Calculated properties

## TiNb5C3 in R3, neutral carbon-site vacancy, 36-atom cell
r2SCAN results
density of states N(E) averaged over approximately E_F ± 0.4 eV: 0.547 states/eV per atom

## Ti5NbCo6 in Immm, (001) surface, 11.7 Å film
PBEsol results
density of states N(E) averaged over approximately E_F ± 0.2 eV: 1.227 states/eV per atom

## Cu9Zn2Ge in P4/mmm, neutral copper-site vacancy (site 3 of 4), 48-atom cell
r2SCAN results
density of states N(E) averaged over approximately E_F ± 0.4 eV: 0.284 states/eV per atom

## ZrMn6AlSn5 in P-6m2, neutral antisite zirconium on the tin sublattice (site 1 of 4), 39-atom cell
SOGGA results
remark: doubtful
total spin moment m_s of the cell: 36.36 μ_B